Calculated properties

Formula & Space group & System & Method & Density of states within about 0.2 eV of the Fermi level [states/eV per atom] \\
\hline
WMoS2Te2 & Pm & sheet, 2 layers & PBE+D3(BJ) & 0.346 \\